Crystal  Space group  Functional  States at the Fermi level [per eV per atom]
BaCo6S8  R-3  r²SCAN  0.50
LaMg2Ga2  I4/mmm  r²SCAN  0.33